Computed values

Q: What does r2SCAN+D3(BJ) give for C9H7P3 in P-1 ((001)-plane biaxial strain: +2%, cell clamped out of plane)?
A: The hole mass (harmonic mean over directions) is 2.318 m_e, the energy relative to the unstrained cell is 0.552 meV/atom and the mean in-plane stress, positive in tension is 0.343 GPa.

Task: estimate the DFT (r2SCAN) result for AgPd5 in C2/m ((001)-plane biaxial strain: +2%, cell clamped out of plane).
Answer: mean distance to the nearest neighbour 2.792 Å, shortest distance from Pd to its first shell of neighbours 2.792 Å and longest distance from Pd to its first shell of neighbours 2.886 Å